DFT results

Task: estimate the r²SCAN+U+rVV10 result for orthorhombic CaTiO$_3$.
Answer: magnetic moment per atom 0.00 μB per atom

Task: estimate the r2SCAN result for Ir7Al [Fm-3m].
Answer: magnetic moment per atom 0.00 μB per atom

Q: What does r²SCAN+rVV10 give for In$_7$TaSe$_{20}$ [P1, no. 1]?
A: The magnetic moment per atom is 0.00 μB per atom.

Q: What does r2SCAN give for Sr$_3$Ga$_3$SbSi$_2$O$_{14}$ [P321, no. 150]?
A: The magnetic moment per atom is 0.00 μB per atom.